At the PBE level, MgZnSSe (11$\bar{2}$0) (R3m) (film thickness 8.1 Å) shows an ionization potential of 6.11 eV. At the LDA level, rutile ZnF$_2$ (001) (P4$_2$/mnm) (film thickness 6.3 Å) shows an ionization potential of 8.11 eV. According to WC, Na$_4$SnS$_4$ (001) (P$\bar{4}$2$_1$c) (film thickness 10.5 Å) has an ionization potential of 5.72 eV. At the PBEsol level, In$_3$NPAs (11$\bar{2}$0) (P3m1) (film thickness 6.0 Å) shows an ionization potential of 4.95 eV.